Computed values

| formula | space group | functional | density [g/cm³] | energy above competing phases [meV/atom] | cohesive energy [eV/atom] | states at Fermi level [per eV per atom] |
|---|---|---|---|---|---|---|
| IrAlGe | F-43m | DFT-r2SCAN | 9.65 | 187 | 5.37 | 0.51 |